DFT results

DD-r²SCANH run on CuPbAsO4 (P-1) finished: calculated band gap = 4.1 eV
M06-2X run on monoclinic BaSr2Tl3S3Cl3 (Cm), (001) plane strained biaxially by +1% finished: calculated band gap = 5.3 eV
HSEsol run on Ag2InSnSb2 (R3m), -2.25% uniaxial strain along [0001], other dimensions held finished: calculated band gap = 0.0 eV
HSE06 run on orthorhombic Ta-Rh compound Ta3Rh5 (Cmmm) finished: calculated band gap = 0.0 eV
WC run on CsAgAsCl6 (C2), -0.5% uniaxial strain along [001] finished: calculated band gap = 0.0 eV
HSE06 run on orthorhombic NbVSe5 (niobium vanadium selenide) (Pnma) finished: calculated band gap = 0.0 eV
GW (G0W0@r²SCAN) run on monoclinic Ag4Au4SeS3 (Cm) finished: calculated band gap = 1.3 eV
HSE06 run on trigonal Sn2GeSi5 (P3m1), (0001) plane strained biaxially by -1.6% (remark: doubtful) finished: calculated band gap = 0.3 eV
r²SCAN+rVV10 run on LaCo2SiGe (I4mm) finished: calculated band gap = 0.0 eV
HSE06+D3(BJ) run on triclinic CuAlCOCl4 (P-1), +1% strain applied along the [100] axis (remark: doubtful: the cell may not be fully relaxed) finished: calculated band gap = 5.5 eV
HSE03 run on monoclinic In2Al2N3P (C2) finished: calculated band gap = 1.2 eV
r2SCAN run on alpha-AgGaO2 (R-3m), -1% biaxial strain in the (0001) plane finished: calculated band gap = 1.1 eV; vs experiment: unstrained AgGaO2 (α, delafossite, R-3m): band gap 2.38 eV
HSE06 run on orthorhombic Nb-Ru-Ir-Co compound NbRuIrCo (Pmmm), (001) plane strained biaxially by -0.8% finished: calculated band gap = 0.0 eV
LDA run on orthorhombic W2V2CN3 (Cmmm) finished: calculated band gap = 0.0 eV
MS-PBEl run on tetragonal Nb-Ru-Pt compound NbRu2Pt (P4/mmm), shear strain of +2.25% between the [100] and [001] directions finished: calculated band gap = 0.0 eV
HSE03 run on rhombohedral Au-Pd-Sn compound Au2PdSn (R3m) finished: calculated band gap = 0.0 eV
GW (G0W0@HSE06) run on trigonal GaAl5SbAs5 (P3m1) finished: calculated band gap = 1.4 eV
DD-r²SCANH run on defect chalcopyrite cadmium indium telluride, under 3 GPa pressure finished: calculated band gap = 1.9 eV; vs experiment: CdIn2Te4 (I-4) at ambient pressure: band gap 1.15 eV (indirect)
HSE06 run on orthorhombic Sc2Ni2Si (scandium nickel silicide) (Immm), (001) plane strained biaxially by -2.25% finished: calculated band gap = 0.0 eV
evGW0@r²SCAN run on triclinic RbLi2BiBr3Cl3 (P1), (100) plane strained biaxially by -0.5% finished: calculated band gap = 6.0 eV
HSE06 run on TiWC (Pmn21) finished: calculated band gap = 0.0 eV
r²SCAN+SOC run on monoclinic CsAgAlF6 (cesium silver aluminum fluoride) (C2) finished: calculated band gap = 0.0 eV
HSE06 run on monoclinic Pb4Te2Br3Cl (Cm) finished: calculated band gap = 2.3 eV
HSE06 run on rhombohedral CaB2HfO6 (R-3c) finished: calculated band gap = 7.0 eV